Calculated properties

At the r2SCAN+rVV10 level, CuLa2CsSe4 (space group Cmcm) shows a number of 5p electrons per cesium atom in filled states of 6.0, a VBM-referenced center of mass of the occupied Cs 5p partial DOS of -8.12 eV, a number of 5d electrons per lanthanum atom in filled states of 1.8, a number of 4f electrons per lanthanum atom in filled states of 0.2, a VBM-referenced center of mass of the occupied La 4f partial DOS of -1.47 eV and a number of 3d electrons per copper atom in filled states of 9.8.
According to DFT-r2SCAN, HfAu4Al2 (space group R-3m) has a volume of 18.1 Å³ per atom.
According to DFT-r2SCAN, Pt5IrSc4 (space group C2/m) has an average Bader volume of Sc of 9.6 Å^3, an average Bader volume of Ir of 21.2 Å^3 and an average Bader volume of Pt of 21.8 Å^3.
According to DFT-r2SCAN, PbDy3C (space group Pm-3m) has a distance between the nearest dysprosium and carbon atoms of 2.45 Å and a distance between the nearest dysprosium and lead atoms of 3.46 Å.